{"formula": "the reaction CH3C(CH3)N* → CH3C(CH2)N* + H* on Ni/Si-terminated NiSi(111)", "xc": "harmonic transition-state theory on RPBE//rev-vdW-DF2", "log10 of the forward rate constant in s⁻¹ at 200 °C": 5.5, "log10 of the forward rate constant in s⁻¹ at 300 °C": 6.9, "log10 of the forward rate constant in s⁻¹ at 400 °C": 7.9, "log10 of the reverse rate constant in s⁻¹ at 300 °C, per site at unit coverages": 2.8}
{"formula": "amorphous In-Ga-Zn-O (In:Ga:Zn = 5:1:3)", "case": "O atom (bonded to 3 In and 1 Zn; 3.02 Å from the defect) at interstitial H (charge -1; as a hydroxyl; nearest metals Zn at 2.4 Å, In at 2.6 Å, In at 2.7 Å, In at 2.7 Å and In at 2.8 Å)", "xc": "r2SCAN", "remark": "such values missed their lab check; a learned potential made the glass; it may ionize in a larger cell; metals trap two of the electrons, and in HSE06 such forms are almost never as stable as charge +1", "C_Q(¹⁷O) [MHz]": 1.60, "ηQ": 0.60}
{"formula": "gas-phase reaction of PtCl2(CO)2 with H2O giving the oxidative-addition product PtH(OH)Cl2(CO)2", "xc": "transition-state theory with Eckart tunneling on CCSD(T)//ωB97X-D3(BJ)", "remark": "the same calculation in ωB97M-V missed its lab check on rates; may be far slower at low pressure; its basis overbinds saddles with such heavy atoms, so the barrier is probably too low", "log10 of the bimolecular rate constant in cm³/(molecule·s) at 100 °C (high-pressure limit)": -49.8, "log10 of the bimolecular rate constant in cm³/(molecule·s) at 200 °C (high-pressure limit)": -42.2, "log10 of the bimolecular rate constant in cm³/(molecule·s) at 300 °C (high-pressure limit)": -37.1, "log10 of the bimolecular rate constant in cm³/(molecule·s) at 400 °C (high-pressure limit)": -33.5}
{"formula": "Cu4Sc3Ge4", "sg": "Immm", "case": "r2SCAN structure, axes a < b < c", "xc": "PBEsol", "ρ₀λ product along a (constant mean free path approximation) [×10⁻¹⁶ Ω m²]": 22.5, "ρλ along the b axis at constant λ [×10⁻¹⁶ Ω m²]": 26.2, "ρ₀λ product along c (constant mean free path approximation) [×10⁻¹⁶ Ω m²]": 47.2, "ratio λ/⟨σ⟩ of mean free path to direction-averaged conductivity (constant λ) [×10⁻¹⁶ Ω m²]": 28.9}
{"formula": "InGaZnO4", "sg": "P2/m", "case": "Mg on Zn's site next to interstitial O, Ga and Zn ordered in rows, charge +1, spin 1/2, about Cs symmetry, nucleus: Ga with 5 O at 1.86 to 2.21 Å, 3.57 Å from the atom with the most spin, mean of 2 alike", "xc": "HSE06", "⁶⁹Ga quadrupole coupling constant [MHz]": 16.1, "quadrupolar asymmetry parameter ηQ": 0.12, "N↑ − N↓ in the atom's Voronoi cell [electrons]": -0.001}
{"formula": "hexagonal GaN", "case": "Be_Ga defect, charge -1, no free-carrier scattering, averaged over directions", "xc": "HSE06 (partly with r²SCAN force constants) + T-matrix and Boltzmann transport", "remark": "the same calculation in r2SCAN missed its lab check on dopants that give free carriers; the defect's scattering is probably a little low", "concentration of defects at which the phonon thermal conductivity at 300 K falls by 10% [cm⁻³]": 1.7e+19, "concentration of defects at which the phonon thermal conductivity at 300 K falls by 50% [cm⁻³]": 2.9e+20}
{"formula": "Si0.5Ge0.5(100)(2×1) surface with one hydrogen atom bonded to each end of every dimer", "case": "C atom (in C4H9O; bonded to 3 H and C) of reacted butanal (turned into C4H9O (with H from the slab, on Si)), coverage 0.82 per nm²", "xc": "r²SCAN on r²SCAN+rVV10 geometries", "remark": "one random arrangement of the alloy; other products may be lower", "ground-state partial charge on C from Bader analysis [e]": 0.09, "final-state partial charge on C from Bader analysis, including the charge of the core hole [e]": -1.08, "adsorbate's uptake of Bader electrons in response to core ionisation (overstates the charge transfer)": 0.08}
{"formula": "MoOI(ads) on hex. MoSi2(10-11) (Si-term.)", "xc": "detailed balance with unit sticking on RPBE//rev-vdW-DF2", "remark": "the same calculation in rev-vdW-DF2 missed its lab check on binding energies", "log₁₀ of the desorption rate coefficient in s⁻¹ at 200 °C": -23.4, "log₁₀ of the desorption rate coefficient in s⁻¹ at 300 °C": -16.0, "log₁₀ of the desorption rate coefficient in s⁻¹ at 400 °C": -10.9}
{"formula": "clean AlAs(110)", "case": "band of the bend of AsH bonded to three Al (the higher in wavenumber of 2 such; one mode per cell) at the reacting site after the step AsH2C(CH3)3(g) → AsHC(CH3)3* + H* (at two bonded surface atoms (bare Al and bare As)), 1.4 nm² cell", "xc": "r²SCAN+rVV10", "remark": "not checked against measurements; the product may have lower forms", "out-of-plane IR intensity per cell [km/mol]": 0.0}
{"formula": "amorphous indium-zinc oxide (1:1 In:Zn)", "case": "13 O atoms (those within 4 Å of the defect) at an O vacancy (charge 0; the missing O was bonded to 1 In and 3 Zn; nearest metals Zn at 1.4 Å, Zn at 1.8 Å, Zn at 1.9 Å, In at 2.3 Å and Zn at 3.0 Å)", "xc": "r2SCAN", "remark": "not checked against measurements; a learned potential made the glass", "average O 1s XPS binding-energy shift (initial-state approximation, referenced to the same atoms without the defect) [eV]": 0.07}
{"formula": "Si-terminated CoSi2(111) slab with adsorbed cyclo[C(CH2CH3)(SiH2)CHCHCHCH]", "xc": "rev-vdW-DF2", "remark": "this method missed its lab check", "E_form (ref. CH4(g), SiH4(g), H2(g)) [eV]": 5.92}
{"formula": "the gas-phase reaction FeCp(SiH3)(CO)2 → FeCp(CO)2 + SiH3", "xc": "PBE0-D3(BJ)", "Fe-Si bond distance to the departing ligand in the reactant complex [Å]": 2.282, "cumulative Wiberg-Mayer bond order of the leaving ligand to the remaining fragment": 0.63, "relaxed stretching force constant of the bond being broken [N/m]": 158, "QTAIM charge of the leaving ligand in the reactant [e]": 0.16, "electronic dissociation energy to frozen fragments [kJ/mol]": 257}
{"formula": "(CH3)2NH adsorbed on the clean Mo(110) surface", "case": "coverage 0.89 per nm², intact", "xc": "rev-vdW-DF2", "remark": "the same calculation in r2SCAN+rVV10 missed its lab check", "adsorption energy E_ads (negative = exothermic) [eV]": -1.31}
{"formula": "β-Ga2O3", "sg": "C2/m", "case": "(Ga_i + C_O) complex, charge +1, on the Ga site with 4 O at 1.84 to 1.87 Å and the O site with 3 Ga at 1.84 to 1.94 Å", "xc": "r2SCAN", "remark": "such values missed their lab check", "mean initial-state O 1s binding energy shift of 2 atoms at 4.6 Å from the defect centre, relative to the pristine crystal [eV]": 0.60, "initial-state ΔBE(O 1s) vs. defect-free crystal (single atom at r = 5.1 Å from defect center) [eV]": 0.57}
{"formula": "clean TiN(100) slab", "case": "F atom (in C4F5; bonded to C, and to Ti of the surface) of reacted hexafluorobutadiene (split into C4F5 (on Ti) and F (on Ti)), coverage 0.86 per nm²", "xc": "r²SCAN on r²SCAN+rVV10 geometries", "remark": "other products may be lower", "ground-state partial charge on F from Bader analysis [e]": -0.69, "final-state partial charge on F from Bader analysis, including the charge of the core hole [e]": -0.02, "adsorbate's uptake of Bader electrons in response to core ionisation (overstates the charge transfer)": 0.50}
{"formula": "clean (110) facet of W", "case": "Mo(CO)6 adsorbed on a full inhibitor layer of iodoethane (bound by EtI → C2H4* + I* + ½ H2; 2.7 per nm²), 1.48 nm² cell, gas at 10 Pa", "xc": "transition-state theory on rev-vdW-DF2//r²SCAN+rVV10", "remark": "not checked against measurements; with estimated vibrations", "log10 θeq of the intact molecule at 250 °C, neglecting reactions": -9.8}
{"formula": "two-atom system of uncharged N and Sr in free space", "case": "lowest electronic state found, the interaction energy over the bare nuclei's repulsion", "xc": "scalar-relativistic r²SCAN", "remark": "not checked against measurements", "screening function of the repulsive pair potential at 1 Å": 0.0109, "screening function of the repulsive pair potential at 1.1 Å": 0.00701, "screening function of the repulsive pair potential at 1.2 Å": 0.00443, "screening function of the repulsive pair potential at 1.3 Å": 0.00271, "screening function of the repulsive pair potential at 1.4 Å": 0.00153, "screening function of the repulsive pair potential at 1.5 Å": 0.000691}
{"formula": "amorphous In-Ga-Zn-O (In:Ga:Zn = 1:1:4)", "case": "O atom (neighbours Zn at 1.90 Å (which has 3 O), Zn at 1.95 Å (4 O), In at 2.14 Å (6 O); 2.79 Å from the defect) at an O vacancy (charge +1; the missing O was bonded to 1 In and 3 Zn; nearest metals Zn at 1.7 Å, Zn at 1.7 Å, Zn at 1.9 Å, In at 2.4 Å and Ga at 3.6 Å)", "xc": "r2SCAN", "remark": "not checked against measurements; a learned potential made the glass; this form is never the stable one in HSE06", "A_iso(¹⁷O) [MHz]": -66.4, "smallest-magnitude ¹⁷O A-tensor principal component [MHz]": -51.8, "¹⁷O HFC tensor principal value of intermediate magnitude [MHz]": -52.2, "principal ¹⁷O HFCC (largest in magnitude) [MHz]": -95.2}
{"formula": "a 5-atom W cluster on bare cubic TaN(100), distorted", "case": "lowest heaped or upright form", "xc": "PBEsol", "remark": "a soft, vacancy-free slab, unlike the real crystal", "shortest intracluster W–W distance [Å]": 2.51, "closest contact with a surface N atom [Å]": 2.03, "sum of the Bader charges of the cluster atoms [e]": 0.49, "cluster-projected net spin moment, Hirshfeld scheme [μ_B]": 0.0, "cluster–substrate binding energy excluding the relaxation of the detached cluster (positive = bound) [eV]": 13.53}
{"formula": "pristine (-111) facet of m-ZrO2", "case": "C atom (bonded to H, O and 2 C) of intact adsorbed iPrOH, coverage 0.75 per nm²", "xc": "r²SCAN ΔSCF on r²SCAN+rVV10 geometries", "remark": "not checked against measurements", "core-level C 1s binding-energy shift (relative to C bonded to H, O and 2 C in gaseous iPrOH) [eV]": -0.46, "initial-state part of the C 1s shift (relative to C bonded to H, O and 2 C in gaseous iPrOH) [eV]": 0.89, "final-state (screening) part of the C 1s shift (relative to C bonded to H, O and 2 C in gaseous iPrOH) [eV]": -1.35}
{"formula": "clean (0001) facet of Ru", "case": "1-octanethiol adsorbed, 1.57 nm² cell", "xc": "transition-state theory on rev-vdW-DF2//r²SCAN+rVV10", "remark": "this method missed its lab check on desorption; crowded by its periodic images", "activation energy of non-dissociative desorption at 250 °C (Arrhenius) [eV]": 2.26, "log10 of the rate constant for non-dissociative desorption in s⁻¹ at 150 °C": -6.7, "log10 of the rate constant for non-dissociative desorption in s⁻¹ at 250 °C": -1.5, "log10 of the rate constant for non-dissociative desorption in s⁻¹ at 350 °C": 1.9, "log10 of the rate constant for non-dissociative desorption in s⁻¹ at 450 °C": 4.4}
{"formula": "Si dangling bond back-bonded to two Si and one O near the SiO2/Si(001) interface", "case": "1.2 Å into the Si from interface 1, total charge 0, reaction: Si• + H2 → Si-H + H", "xc": "r2SCAN", "remark": "one path at one site in one model; the released atom ends up bonded, not free; only H's modes are counted; the same calculation in HSE06 missed its lab check", "ZPE correction to the forward barrier (H) [eV]": -0.147, "change in forward barrier height due to zero-point energy, deuterated [eV]": -0.104, "zero-point contribution to the barrier of the back reaction with hydrogen [eV]": -0.200, "ΔZPE‡_rev (D) [eV]": -0.141, "ΔE_ZPE (reaction, H) [eV]": 0.053, "ΔZPE of reaction for D [eV]": 0.038}
{"formula": "gaseous HfCl2(OMe)", "case": "name: dichloro(methoxo)hafnium", "xc": "ωB97M-V//ωB97X-D3(BJ)", "Hf 5d character of the added electron's orbital in the geometry-optimised anion [%]": 47, "Hf 6s character of the added electron's orbital in the geometry-optimised anion [%]": 45, "proportion of the additional electron's orbital in the relaxed negative ion not described by the free atoms' occupied shells [%]": 7, "RMS orbital radius of the additional electron in the relaxed negative ion [Å]": 2.1}
{"formula": "Pt lattice-matched in-plane to an Rh(100) substrate", "xc": "PBEsol", "remark": "the same calculation in r2SCAN+rVV10 missed its lab check on wetting", "incremental formation energy per atom of layer 1 vs. unstrained bulk metal (negative values indicate wetting) [eV]": -0.38, "layer-resolved formation energy per atom, ML 2, relative to unstrained bulk metal [eV]": 0.06, "layer-resolved formation energy per atom, ML 3, relative to unstrained bulk metal [eV]": 0.07, "change in surface energy on adding the first monolayer, relative to the bulk metal [J m-2]": -0.85, "energy per film atom to move the first monolayer from on top of the substrate to just below its top layer [eV]": 0.41}
{"formula": "quartz (SiO2)", "sg": "P3221", "case": "Ir_i defect, net spin 0 μB at charge -1 and 1 μB at charge -2, in a metastable form at charge -1", "xc": "HSE06", "remark": "such values missed their lab check", "structural relaxation energy of the q = -1 state from the atomic positions of the q = -2 state [eV]": 1.35, "S (q = -1, from the q = -2 geometry)": 53, "effective mode energy in charge state -1, one-dimensional -1/-2 configuration coordinate [meV]": 20, "structural relaxation energy of the q = -2 state from the atomic positions of the q = -1 state [eV]": 1.58, "S (q = -2, from the q = -1 geometry)": 63, "effective mode energy in charge state -2, one-dimensional -1/-2 configuration coordinate [meV]": 21}
{"formula": "amorphous In-Ga-Zn-O (In:Ga:Zn = 2:1:3)", "case": "O atom (bonded to 1 In, 2 Ga and 1 Zn; 2.74 Å from the defect) at an O vacancy (charge +2; the missing O was bonded to 2 In and 1 Zn; nearest metals Zn at 2.1 Å, In at 2.2 Å, In at 2.3 Å, In at 3.3 Å and Zn at 3.5 Å)", "xc": "r2SCAN", "remark": "not checked against measurements; a learned potential made the glass; without the cell's charged background, about 0.2 eV higher per unit of positive charge; with the core hole its sign may differ", "O 1s binding energy shift without final-state effects, relative to the O average in the defect-free film [eV]": 0.75, "initial-state chemical shift of the O 1s XPS binding energy from the same atom's defect-free value [eV]": 0.30}
{"formula": "gas-phase reaction PH2(NMe2) → PH + HNMe2", "xc": "PBE0-D3(BJ)", "magnitude of the imaginary frequency at the transition state [cm⁻¹]": 1524, "internuclear distance of the partially broken P-H bond in the activated complex [Å]": 1.576, "internuclear distance of the partially broken P-N bond in the activated complex [Å]": 1.893, "N···H separation in the TS structure for the nascent bond [Å]": 1.316}
{"formula": "amorphous Al2O3 surface with an OH density of 7.2 nm⁻²", "case": "reaction WF6 → WF5* + F* at a full inhibitor layer of acetic acid (bound by AcOH + OH* → C2H3O2* + H2O; 5.4 per nm²), less one molecule per cell,, 1.11 nm² cell, gas at 10 Pa", "xc": "transition-state theory on HSE06-D3(BJ)//r²SCAN+rVV10", "remark": "not checked against measurements; a higher saddle may lie on the way; a product has no bond to the surface, and might desorb; a surface atom is drawn up, over an unknown barrier; from a constrained structure, not a true saddle; one patch of a glass that a learned potential made; the reference layer relaxed to a lower form; the slab has a lower form; the top may be a constrained point on the way into the layer; with estimated vibrations", "log10 of the net rate per site in s⁻¹ at 250 °C, ignoring competing reactions": -22.0, "log10 of the net rate per site in s⁻¹ at 400 °C, ignoring competing reactions": -17.3, "log10 of the net rate per site in s⁻¹ at 550 °C, ignoring competing reactions": -14.2}
{"formula": "uncovered (0001) face of cobalt", "case": "O atom (bonded to C, and to 3 Co of the surface; accepting an H bond from O) of intact adsorbed acetylacetone (enol), coverage 1.19 per nm²", "xc": "r²SCAN ΔSCF on r²SCAN+rVV10 geometries", "remark": "not checked against measurements", "core-level O 1s binding-energy shift (relative to O bonded to C in gaseous Hacac, after adding the adsorbate-free surface's work function) [eV]": -0.84, "initial-state part of the O 1s shift (relative to O bonded to C in gaseous Hacac, after adding the adsorbate-free surface's work function) [eV]": 2.52, "final-state (screening) part of the O 1s shift (relative to O bonded to C in gaseous Hacac, after adding the adsorbate-free surface's work function) [eV]": -3.36}
{"formula": "an isolated pair of neutral H and Mo atoms", "case": "lowest electronic state found, classical scattering by the repulsive part of the potential, by centre-of-mass energy", "xc": "scalar-relativistic MP2", "remark": "not checked against measurements", "elastic momentum-transfer cross section Qm at 100 eV [Å²]": 1.09, "elastic momentum-transfer cross section Qm at 300 eV [Å²]": 0.512, "elastic momentum-transfer cross section Qm at 1000 eV [Å²]": 0.172, "elastic momentum-transfer cross section Qm at 3000 eV [Å²]": 0.0543}
{"formula": "the gas-phase reaction TiCp(OMe)3 → TiCpH(OMe)2 + HCHO", "xc": "ωB97M-V//PBE0-D3(BJ)", "remark": "not checked against measurements", "ΔH_298K for the reaction [kJ/mol]": 201.7, "reaction Gibbs energy, ΔrG, at T = 298 K and p = 1 bar [kJ/mol]": 158, "reaction Gibbs energy, ΔrG, at T = 500 K and p = 1 bar [kJ/mol]": 126, "reaction Gibbs energy, ΔrG, at T = 700 K and p = 1 bar [kJ/mol]": 95}
{"formula": "reaction Sc(CH3CH(CH2)CH3)Cp2* + H* → ScCp2* + CH3CH(CH3)CH3* on Al/Sc-terminated Al3Sc(111)", "xc": "harmonic transition-state theory on RPBE//rev-vdW-DF2", "log10 of the reverse rate constant in s⁻¹ at 300 °C, per site at unit coverages": -4.7}